InGaZnO4 in a low-density amorphous state at 5.24 g/cm³, Zn atom (neighbours O at 1.93, 1.96, 2.05 and 2.18 Å; nearest metal Ga at 2.78 Å; 3.12 Å from the defect) at interstitial H (charge +1; as a hydroxyl; nearest metals In at 2.6 Å, In at 2.7 Å, Ga at 3.0 Å, Ga at 3.1 Å and Zn at 3.1 Å); HSE06 ΔSCF on r²SCAN geometries (remark: not checked against measurements; a learned potential made the glass; without the cell's charged background, about 0.2 eV higher per unit of positive charge); core-level Zn 2p binding-energy shift (relative to its element's mean in the defect-free film) 0.67 eV
amorphous In-Zn-O with In:Zn = 1:2, Zn atom (neighbours O at 1.94, 2.00 and 2.03 Å; H at 1.61 Å; nearest metal Zn at 2.71 Å; 1.61 Å from the defect) at an O vacancy holding one H (charge +1; as H on metal; the missing O was bonded to 1 In and 3 Zn; nearest metals Zn at 1.6 Å, Zn at 2.3 Å, In at 2.3 Å, Zn at 2.9 Å and Zn at 3.6 Å); HSE06 ΔSCF on r²SCAN geometries (remark: not checked against measurements; a learned potential made the glass; includes a lasting rearrangement of the glass; without the cell's charged background, about 0.2 eV higher per unit of positive charge); core-level Zn 2p binding-energy shift (relative to its element's mean in the defect-free film) 0.17 eV
amorphous In-Ga-Zn oxide (In:Ga:Zn = 3:1:1), Zn atom (neighbours O at 1.91, 1.92, 1.98 and 2.07 Å; nearest metal Zn at 2.98 Å), defect-free, quenched sample 1; HSE06 ΔSCF on r²SCAN geometries (remark: not checked against measurements; a learned potential made the glass); core-level Zn 2p binding-energy shift (relative to its element's mean in the defect-free film) -0.15 eV
amorphous indium gallium zinc oxide with an atomic ratio of In:Ga:Zn = 2:1:1, Zn atom (neighbours O at 1.89, 1.93 and 2.08 Å; H at 1.72 Å; nearest metal In at 2.93 Å; 1.72 Å from the defect) at an O vacancy holding two H (charge +2; as one H on metal and a hydroxyl; the missing O was bonded to 3 In and 1 Zn; nearest metals Zn at 1.8 Å, In at 2.1 Å, In at 2.4 Å, In at 2.4 Å and Ga at 3.8 Å); r²SCAN ΔSCF (remark: not checked against measurements; a learned potential made the glass; without the cell's charged background, about 0.2 eV higher per unit of positive charge); core-level Zn 2p binding-energy shift (relative to its element's mean in the defect-free film) 0.44 eV